Calculated properties

* clean TiN (100) facet, reaction Rh(acac)3 → Rh(acac)2* + acac* (Rh(acac)3 = tris(acetylacetonato)rhodium), surface cell area 1.78 nm², p = 10 Pa: transition-state theory on optB88-vdW//r2SCAN+rVV10 (remark: r2SCAN+rVV10 missed its lab check on sticking probabilities; a higher saddle may lie on the way; crowded by its periodic images; the adsorbed molecule has a nearly broken bond) Arrhenius activation energy at 250 °C, relative to the adsorbed state 0.76 eV, log10 of the forward rate constant from the adsorbed state (s⁻¹) at 250 °C 4.4, log10 of forward reaction events per site per second at 250 °C, disregarding the reverse reaction 3.9
* amorphous Al2O3 surface with an OH density of 7.2 nm⁻² and chemisorbed O-Ru(EtCp)* formed when Ru(EtCp)(NC4H4) reacts at O-H* and releases pyrrole, reaction Ru(EtCp)* + H2 → RuH(EtCp)* + H* (with that H on an atom that held the fragment), surface cell area 1.11 nm², p = 10 Pa: transition-state theory on ωB97M-V//r2SCAN+rVV10 (remark: not checked against measurements; one patch of a glass that a learned potential made; the precursor's own reaction is doubtful; the reference surface relaxed to a lower form; the slab has a lower form) Arrhenius activation energy at 250 °C, relative to the adsorbed state 1.17 eV, log10 of the forward rate constant from the adsorbed state (s⁻¹) at 250 °C 1.8, log kb (base 10, backward reaction, s⁻¹) at 250 °C 12.3, log10 of forward reaction events per site per second at 250 °C, disregarding the reverse reaction -6.5
* hydroxylated rutile SnO2(110), with 4.7 terminal OH and 4.7 bridging OH per nm², reaction Ru(tmm)(CO)3 → Ru(tmm)(CO)2* + CO (Ru(tmm)(CO)3 = tricarbonyl(trimethylenemethane)ruthenium), surface cell area 1.29 nm², p = 10 Pa: transition-state theory on optB88-vdW//r2SCAN+rVV10 (remark: r2SCAN+rVV10 missed its lab check on sticking probabilities; sensitive to the slab's thickness; with estimated vibrations) Arrhenius activation energy at 250 °C, relative to the adsorbed state 1.51 eV, log10 of the forward rate constant from the adsorbed state (s⁻¹) at 250 °C -1.3, log kb (base 10, backward reaction, s⁻¹) at 250 °C 8.1, log10 of the reaction probability per impingement at T = 250 °C -13.1
* amorphous HfO2 film surface with an areal OH density of 6.7/nm², reaction O-H* + Hf(NMe2)4 → O-Hf(NMe2)3* + HNMe2 (Hf(NMe2)4 = tetrakis(dimethylamido)hafnium) at a full inhibitor layer of 1,2,4-triazole (bound by triazole + OH* → C2H2N3* + H2O; 4.2 per nm²), less one molecule per cell,, surface cell area 1.19 nm², p = 10 Pa: transition-state theory on r2SCAN+rVV10 (remark: not checked against measurements; one patch of a glass that a learned potential made; the top may be a constrained point on the way into the layer; with estimated vibrations) Arrhenius activation energy at 250 °C, relative to the adsorbed state 0.63 eV, log10 of the forward rate constant from the adsorbed state (s⁻¹) at 250 °C 7.0, log kb (base 10, backward reaction, s⁻¹) at 250 °C 4.2, log10 of the reaction probability per impingement at T = 250 °C -6.5
* amorphous SiO2 with 4.1 OH per nm², reaction O-[C3H9Si]* + TiBr4 → O-TiBr3* + [C3H9Si]Br at a full inhibitor layer of (dimethylamino)trimethylsilane (bound by SiMe3(NMe2) + H* → SiC3H9* + C2H7N; 2.8 per nm²), 1.45 nm² cell, gas at 10 Pa: transition-state theory on r2SCAN+rVV10 (remark: not checked against measurements; one patch of a glass that a learned potential made; the slab has a lower form; with estimated vibrations) Arrhenius activation energy at 400 °C, relative to the adsorbed state 1.94 eV, log10 of the prefactor of the reaction from the adsorbed state in s⁻¹ at 400 °C 12.1, log10 of the forward rate constant from the adsorbed state (s⁻¹) at 400 °C -2.4, log kb (base 10, backward reaction, s⁻¹) at 400 °C 1.5, log10 of the reaction probability per impingement at T = 400 °C -16.7
* Si0.5Ge0.5(100)-(2×1), with one H on each dimer atom, reaction Ge-H* + MoOCl4 → Ge-MoOCl3* + HCl, 1.22 nm² cell, gas at 10 Pa: transition-state theory on rev-vdW-DF2//r2SCAN+rVV10 (remark: this method missed its lab check on sticking probabilities; an electron probably moves on adsorption; one random arrangement of the alloy; with estimated vibrations) Arrhenius activation energy at 250 °C, relative to the adsorbed state 0.82 eV, log10 of the forward rate constant from the adsorbed state (s⁻¹) at 250 °C 5.2
* bare Cu(111), reaction [C2H2N3]* + Ru(tmm)(CO)3 → [C2H2N3]Ru(tmm)(CO)2* + CO (Ru(tmm)(CO)3 = tricarbonyl(trimethylenemethane)ruthenium) at a full inhibitor layer of 1,2,4-triazole (bound by triazole → C2H2N3* + ½ H2; 5.4 per nm²), less one molecule per cell,, 1.48 nm² cell, gas at 10 Pa: transition-state theory on r2SCAN+rVV10 (remark: not checked against measurements; a spectator ligand has slipped on or left its metal; an unconfirmed saddle; its electronic state is in doubt; the top may be a constrained point on the way into the layer; with estimated vibrations) Arrhenius activation energy at 250 °C, relative to the adsorbed state 1.54 eV, log10 of the prefactor of the reaction from the adsorbed state in s⁻¹ at 250 °C 12.6, log10 of the forward rate constant from the adsorbed state (s⁻¹) at 250 °C -2.2, log kb (base 10, backward reaction, s⁻¹) at 250 °C 5.9, log10 of the reaction probability per impingement at T = 250 °C -15.0
* Si(100)-(2×1), with one NH2 and one H on each dimer, and every NH2 on the same side of the row, reaction [C4H9S]* + Ru(tmm)(CO)3 → [C4H9S]Ru(tmm)(CO)2* + CO (Ru(tmm)(CO)3 = tricarbonyl(trimethylenemethane)ruthenium) at a full inhibitor layer of butanethiol (bound by BuSH + NH2* → C4H9S* + NH3; 3.4 per nm²), less one molecule per cell,, 1.18 nm² cell, gas at 10 Pa: transition-state theory on HSE06-D3(BJ)//r2SCAN+rVV10 (remark: not checked against measurements; an unconfirmed saddle; with estimated vibrations) Arrhenius activation energy at 250 °C, relative to the adsorbed state 1.89 eV, log10 of the forward rate constant from the adsorbed state (s⁻¹) at 250 °C -4.5, log kb (base 10, backward reaction, s⁻¹) at 250 °C 8.1, log10 of the reaction probability per impingement at T = 250 °C -17.4
* bare Mo(110), reaction Ru(cymene)(chd) → C16H21Ru* + H* (by C-H scission; Ru(cymene)(chd) = (1,3-cyclohexadiene)(p-cymene)ruthenium), 1.12 nm² cell, gas at 10 Pa: transition-state theory on rev-vdW-DF2//r2SCAN+rVV10 (remark: this method missed its lab check on sticking probabilities; crowded by its periodic images; the adsorbed molecule has a nearly broken bond) Arrhenius activation energy at 250 °C, relative to the adsorbed state 1.53 eV, log10 of the forward rate constant from the adsorbed state (s⁻¹) at 250 °C -2.0
* bare tungsten(110), reaction Mo(PhEt)2 → C16H19Mo* + H* (by C-H scission; Mo(PhEt)2 = bis(ethylbenzene)molybdenum) at a full inhibitor layer of butanethiol (bound by BuSH → C4H9S* + ½ H2; 6.1 per nm²), less one molecule per cell,, surface cell area 1.48 nm², p = 10 Pa: transition-state theory on optB88-vdW//r2SCAN+rVV10 (remark: not checked against measurements; an unconfirmed saddle; the reference layer relaxed to a lower form; with estimated vibrations) Arrhenius activation energy at 250 °C, relative to the adsorbed state 1.42 eV, log10 of the forward rate constant from the adsorbed state (s⁻¹) at 250 °C -2.0, log kb (base 10, backward reaction, s⁻¹) at 250 °C 10.6
* amorphous Si3N4 with 4.3 NH2 and 4.3 NH per nm², carrying the product of N-H* + Ru(cymene)(chd) → N-Ru(cymene)(chd·H)*, reaction Ru(cymene)(chd·H)* + H2 → Ru(chd·H)(H2)* + cymene (with the co-reactant's H-H bond parted), surface cell area 1.16 nm², p = 10 Pa: transition-state theory on HSE06-D3(BJ)//r2SCAN+rVV10 (remark: not checked against measurements; a lower path may exist; crowded by its periodic images; its edge-sharing tetrahedra may be unusually reactive; one patch of a glass that a learned potential made; the reference surface relaxed to a lower form; the saddle covers only part of the step; the slab has a lower form; the surface rearranged as it relaxed; with estimated vibrations) Arrhenius activation energy at 250 °C, relative to the adsorbed state 0.85 eV, log10 of the forward rate constant from the adsorbed state (s⁻¹) at 250 °C 3.3, log kb (base 10, backward reaction, s⁻¹) at 250 °C 1.6, log10 of the reaction probability per impingement at T = 250 °C -10.2
* a-MoO3 with 4.1 OH/nm² (Mo native oxide model), reaction O-H* + Ru(tmm)(CO)3 → O-Ru(CO)3(tmm·H)* (Ru(tmm)(CO)3 = tricarbonyl(trimethylenemethane)ruthenium) at a full inhibitor layer of aniline (bound by aniline + OH* → C6H6N* + H2O; 2.7 per nm²), less one molecule per cell,, surface cell area 1.46 nm², p = 10 Pa: transition-state theory on r2SCAN+rVV10 (remark: not checked against measurements; from a constrained structure, not a true saddle; one patch of a glass that a learned potential made; with estimated vibrations) Arrhenius activation energy at 250 °C, relative to the adsorbed state 1.04 eV, log10 of the prefactor of the reaction from the adsorbed state in s⁻¹ at 250 °C 13.2, log10 of the forward rate constant from the adsorbed state (s⁻¹) at 250 °C 3.2, log10 of forward reaction events per site per second at 250 °C, disregarding the reverse reaction -1.7
* amorphous Ta2O5 with 4.7 OH/nm² after Ru(chd)(CO)3 → Ru(chd)(CO)2* + CO, reaction Ru(chd)(CO)2* + H2 → Ru(chd)(CO)2(H2) (which leaves the surface), surface cell area 1.27 nm², p = 10 Pa: transition-state theory on optB88-vdW//r2SCAN+rVV10 (remark: not checked against measurements; one patch of a glass that a learned potential made; the precursor's own reaction is doubtful; the saddle may be that of another motion; the slab has a lower form) Arrhenius activation energy at 250 °C, relative to the adsorbed state 0.54 eV, log10 of the forward rate constant from the adsorbed state (s⁻¹) at 250 °C 7.1, log kb (base 10, backward reaction, s⁻¹) at 250 °C 9.1, log10 of the reaction probability per impingement at T = 250 °C -6.2
* bare TaN(100) (cubic, distorted), reaction MoO2Cl2 → MoO2Cl* + Cl* at a full inhibitor layer of pyridine (bound by pyridine → C5H4N* + ½ H2; 5.2 per nm²), less one molecule per cell,, surface cell area 1.54 nm², p = 10 Pa: transition-state theory on rev-vdW-DF2//r2SCAN+rVV10 (remark: not checked against measurements; a lower path may exist; from a constrained structure, not a true saddle; its electronic state is in doubt; the ideal slab's distortion is peculiar to this cell; the top may be a constrained point on the way into the layer; with estimated vibrations) Arrhenius activation energy at 400 °C, relative to the adsorbed state 2.32 eV, log10 of the forward rate constant from the adsorbed state (s⁻¹) at 400 °C -1.9, log kb (base 10, backward reaction, s⁻¹) at 400 °C 1.6, log10 of forward reaction events per site per second at 400 °C, disregarding the reverse reaction -1.9
* a-Si2N2O with mixed termination (1.7 NH2 + 3.4 OH + 3.4 NH per nm²), reaction O-H* + RuCp2 → O-Ru(C5H5)* + CpH (RuCp2 = bis(cyclopentadienyl)ruthenium), surface cell area 1.18 nm², p = 10 Pa: transition-state theory on HSE06-D3(BJ)//r2SCAN+rVV10 (remark: r2SCAN+rVV10 missed its lab check on sticking probabilities; its edge-sharing tetrahedra may be unusually reactive; one patch of a glass that a learned potential made; the slab has a lower form) Arrhenius activation energy at 250 °C, relative to the adsorbed state 2.39 eV, log10 of the forward rate constant from the adsorbed state (s⁻¹) at 250 °C -10.6, log kb (base 10, backward reaction, s⁻¹) at 250 °C 6.2, log10 of forward reaction events per site per second at 250 °C, disregarding the reverse reaction -15.9
* Ge(100)-(2×1):H with one H per dimer atom, reaction Ge-H* + HfCl4 → Ge-Cl* + HfHCl3, surface cell area 1.28 nm², p = 10 Pa: transition-state theory on optB88-vdW//r2SCAN+rVV10 (remark: r2SCAN+rVV10 missed its lab check on sticking probabilities) Arrhenius activation energy at 250 °C, relative to the adsorbed state 1.09 eV, log10 of the forward rate constant from the adsorbed state (s⁻¹) at 250 °C 1.7, log kb (base 10, backward reaction, s⁻¹) at 250 °C 11.7, log10 of the reaction probability per impingement at T = 250 °C -10.4